Calculated properties

| Compound | Symmetry | Case | Theory | Remark | Result |
|---|---|---|---|---|---|
| NaAlSn₂O₆ | R3 | - | GGA-PBEsol | - | static dielectric constant 10.7 |
| HfSSe | C2/m | two-dimensional crystal, 3 layers | HISS | - | calculated band gap 1.75 eV |
| Tl₂PtCl₄Br₂ (101) | I4/mmm | 11.4 Å film | HISS | - | ionization potential 7.82 eV |
| Pt₃SnSeS₇ | Cm | Au_Pt defect (site 3 of 3), 16.7% Au | TASK | doubtful: the moment doesn't fit the electron count, so bands are partly filled on this k-mesh | net spin moment of the cell 0.504 μB; largest spin moment on one atom 0.121 μB |
| potassium hexachloroniobate(IV) (K₂NbCl₆) | P4/mnc | neutral Vac_Cl defect (1-fold site), 36-atom cell, from the pure elements | r²SCAN | - | formation energy 3.20 eV |
| Sc₄TiN₄ | I4/m | W_Sc defect, 1 in 16 | r²SCAN | - | density of states within about 0.4 eV of the Fermi level 0.403 states/eV per atom |
| AuCu (110) | I4₁/amd | 12.0 Å film | GGA-PBEsol | - | surface energy 1.47 J/m² |
| MoNi₈ (100) | I4/mmm | 11.2 Å film | AM05 | doubtful: the cells may be in different spin or electronic states, so their differences needn't come from the stated change | work function 4.51 eV |
| Ru₃Ni₂Cu | C2 | - | HSE06 | doubtful: it includes the strain energy of another functional's geometry | formation energy 0.29 eV per atom |
| Ag₃PSe₄ | P-43n | neutral Vac_P defect, 32-atom cell | r²SCAN | doubtful: the moment doesn't fit the electron count, so bands are partly filled on this k-mesh | net spin moment of the cell 2.447 μB; largest spin moment on one atom 0.336 μB |
| CaPtP (11-20) | P-6m2 | 4.0 Å film | HSE06 | - | calculated band gap 0.00 eV |
| Mg₃Au₂Ag₂ | R-3m | - | LDA | - | density of states within about 0.2 eV of the Fermi level 0.284 states/eV per atom |
| Rh₅Pt (110) | P4/mmm | 3.8 Å film | r²SCAN | - | work function 5.37 eV |
| orthorhombic silver indium selenide (010) | - | 17.1 Å film | r²SCAN | - | ionization potential 5.74 eV |
| Ga₃AlP₂As₂ | Cmm2 | neutral Al_As defect, 32-atom cell, from the pure elements | GGA-PBEsol | - | formation energy 3.00 eV |
| ScBiSb2Se6 | - | neutral Se vacancy (site 6 of 6) in a sheet, 20-atom cell | HSEsol | doubtful | electron affinity 4.33 eV |
| PtCu2 | P-3m1 | (10-10) surface, 9.2 Å film | rVV10 | - | work function 5.21 eV |
| ZrMoSi (010) | Pnma | 5.2 Å film | HSE06 | - | work function 3.98 eV |
| Ca2CrPO7 | Cm | neutral O vacancy (site 2 of 5), 33-atom cell | r²SCAN | - | net spin moment of the cell 3 μB; largest spin moment on one atom 0.847 μB |
| Cs₂TcBr₄I₂ | I4/mmm | neutral Vac_Cs defect, 36-atom cell, from the pure elements | GGA-PBEsol | doubtful: a missing or small moment may come from starting with too little spin, or none | formation energy 3.52 eV |
| Mg₂RhAu | Fm-3m | - | HSE06 | - | density of states within about 0.2 eV of the Fermi level 0.419 states/eV per atom; mean Fermi velocity 6.848 10⁵ m/s |
| strontium tellurate (SrTeO₄) | P2/c | (010) facet, 6.0 Å film | TASK | - | electron affinity 2.10 eV |
| La₄Ni₃Sb₈ | P-4m2 | - | GGA-PBEsol | - | density of states within about 0.4 eV of the Fermi level 0.586 states/eV per atom |
| TiNb₂C₂ (110) | C2/c | 17.8 Å film | GGA-PBEsol | - | work function 3.65 eV |
| ZrNb₃N₄ (11-20) | P-6m2 | 4.5 Å film | GGA-PBEsol | - | work function 3.88 eV |
| TiAl | Pmma | Mo substituting for Ti (next to 6 Al and 6 Ti), 1 in 16 | r²SCAN+rVV10 | - | substitution energy 0.06 eV |
| YScCS (11-20) | R3m | 8.9 Å film | r²SCAN+D3(BJ)-ATM | - | ionization potential 3.34 eV |
| BaP₂O₄H₄ | P2/c | neutral Vac_Ba defect, 44-atom cell, from the pure elements | r²SCAN+D3(BJ) | - | formation energy 12.10 eV |
| FeCoSi | P-62m | - | HSE06 | - | net magnetic moment 1.09 μB per atom |
| CrWN₂ (11-20) | R3m | 8.5 Å film | vdW-DF-cx | not the ground state | density of states within about 0.2 eV of the Fermi level 0.614 states/eV per atom; spin polarisation near the Fermi level 14.70 %; largest spin moment on one atom 3.557 μB |
| CrNi₁₄Cu | P4/mmm | neutral Nᵢ defect, 32-atom cell | r²SCAN | - | density of states within about 0.4 eV of the Fermi level 1.121 states/eV per atom; spin polarisation near the Fermi level -48.97 %; net spin moment of the cell 22.1 μB; largest spin moment on one atom 2.632 μB |
| Ag₃CuIn₈ | P422 | neutral Vac_Ag defect (site 3 of 3), 24-atom cell, from the pure elements | HSE06 | doubtful: it includes the strain energy of another functional's geometry | formation energy 0.45 eV |